Compound & Space group & Case & Theory & Third- to second-order force ratio F3/F2 in percent at classical thermal displacements & Percent 4-phonon contribution to τ⁻¹ of heat-carrying phonons & off-diagonal contribution to lattice thermal conductivity in percent \\
\hline
PtAlCrO₆ & P4₂nm, tetragonal & calculated at 300 K & DFT-r2SCAN & 12 & 2 & 1 \\
CsDyMo₂O₈ & P2/c, monoclinic & calculated at 600 K & DFT-r2SCAN & 20 & 26 & 53 \\